DFT results

| Crystal | Symmetry | Case | Method | Result |
|---|---|---|---|---|
| CsGaSnTe₃ | Cmcm, orthorhombic | 119Sn Mössbauer spectroscopy | r2SCAN+rVV10 | δIS (Sn, rel. to CaSnO₃ or SnO₂) 3.55 mm/s; ΔEQ(Sn) 0.13 mm/s; electric field gradient Vzz at Sn -1.50 ×10²¹ V/m²; asymmetry parameter η of the Sn EFG tensor 0.68 |
| MnAuO3 | P21/m | - | r2SCAN+U | second-order elastic constant C46 7.6 GPa |
| BaAu₄Ge₃ | P4/mmm, tetragonal | - | r²SCAN | mean atomic volume 21.6 Å^3/atom |
| Mg₈Pd₂Ag | C2/m, monoclinic | - | r²SCAN | modulus of elasticity in shear 24.9 GPa; E 65.5 GPa; Poisson's ratio 0.31; ρ_calc 4.13 g/cm^3; bulk modulus B 57.8 GPa; AU 3.7 |